First-principles data

We ran DFT-r2SCAN on KLiInF5 (C2/c) and found that its shortest Li–F distance is 1.89 Å, its shortest In–F distance is 2.07 Å and its shortest K–F distance is 2.58 Å. When the calcium plutonium iridium oxide CaPuIrO₆ (P3̄1c) is calculated with DFT-r2SCAN, the shortest Ir–O distance is 1.97 Å, the shortest Pu–O distance is 2.11 Å and the shortest Ca–O distance is 2.36 Å.